Calculated properties

r2SCAN+rVV10 gives MgGe2Se2 (space group P-3m1) a calculated Kane energy at the minimum direct band gap of 7.44 eV and a calculated absorption onset offset E$_{onset}$ − E$_g$ of 0.06 eV.
PBE predicts that YAuGa (space group Pnma) has an atomic volume of 20.9 Å³ per atom.
HSE06 predicts that RbBaCuZrO4 (space group P4/nmm) has a calculated min. direct gap of 4.17 eV.
r2SCAN+rVV10 predicts that CaAuSb (space group #216) has a formation enthalpy of -0.90 eV atom⁻¹.
r2SCAN predicts that Li2HF (space group Pmc21) has a crystallographic density D$_x$ of 1.41 g/cm3, a formation energy with respect to competing phases of 47 meV atom⁻¹ and an energy of cohesion of 3.37 eV atom⁻¹.
HSE06 predicts that Be$_2$AlF$_7$ (space group #4) has a calculated min. direct gap of 10.71 eV.
r2SCAN predicts that Mg$_2$Al (space group #189) has a net magnetization of 0.00 μB/atom.
r2SCAN gives Na2ZrF6 (space group P-31m) a crystallographic density D$_x$ of 3.36 g/cm3, a formation energy with respect to competing phases of 16 meV atom⁻¹ and an energy of cohesion of 5.09 eV atom⁻¹.